compound, symmetry, system, theory, result
Sr15Co2Sc2Ti6O35, No. 1, -, DFT-r2SCAN, volume 12.9 A^3/atom
Ba6V3SbO16, No. 160, -, DFT-r2SCAN, volume 16.3 A^3/atom
LiSr2Zn2GaN4, No. 4, -, DFT-r2SCAN, compression modulus 109 GPa
Co3Ni4ZnGa4, No. 51, "neutral Co vacancy defect (VCo), Co-rich limit", DFT-r2SCAN, E_form 0.30 eV